Ga6P2As3Sb (space group P-4m2), biaxially strained by +3% in the (001) plane | r²SCAN (remark: without LO-TO splitting) | highest Γ-point phonon frequency 341 cm^-1
Zn4KP2As (space group P4/mmm) | PBEsol+SOC (remark: without LO-TO splitting) | highest Γ-point phonon frequency 309 cm^-1